Computed values

With ωB97M-V/C-PCM//B3LYP-D4, we obtain for the aqueous-phase reaction H2O + SiF3(Si(GeH3)3) → SiF3(OH) + SiH(GeH3)3 (1 M undissociated species in pure water, implicit solvent only) (remark: checked against only a few measurements) a Gibbs free energy of reaction at 25 °C of -112.1 kJ/mol.
Calculations on the aqueous H2O + Al(NH2)2(NH3)(NHAl(NH2)2(NH3)) reaction that gives Al(OH)(NH2)2(NH3) + Al(NH2)3(NH3) (1 M undissociated species in pure water, implicit solvent only) with ωB97M-V/C-PCM//B3LYP-D4 (remark: checked against only a few measurements) yield a Gibbs free energy of reaction at 25 °C of -51.4 kJ/mol.
Calculations on the aqueous reaction HBr + AlCl2(NH2)(H2O) → NH3 + AlBrCl2(H2O) (undissociated molecules at 1 mol/L in pure water, no explicit solvent) with r2SCAN-D4/SMD//B3LYP-D4 (remark: checked against only a few measurements) yield a Gibbs free energy of reaction at 25 °C of 10.8 kJ/mol.
With ωB97M-V/SMD//B3LYP-D4, we obtain for the aqueous-phase reaction between NH2OH and SiH(OH)2(SiH3) forming SiH(OH)2(ONH2) and SiH4 (1 M undissociated species in pure water, implicit solvent only) (remark: checked against only a few measurements) a Gibbs free energy of reaction at 25 °C of -118.8 kJ/mol and a Δ_rE (electronic) of -116.5 kJ/mol.
Calculations on the aqueous reaction SiF3(N(CH3)2) + H3PO4 → CH3(NHCH3) + SiF3(OP(O)(OH)2) (1 M undissociated species in pure water, implicit solvent only) with DLPNO-CCSD(T)/CBS//B3LYP-D4 plus ωB97M-V/SMD solvation (remark: checked against only a few measurements) yield a Gibbs free energy of reaction at 25 °C of -26.6 kJ/mol.